crystal, space group, functional, calculated E_g^dir [eV]
BeS₂Zn, "I-42d, No. 122", HSE06, 4.12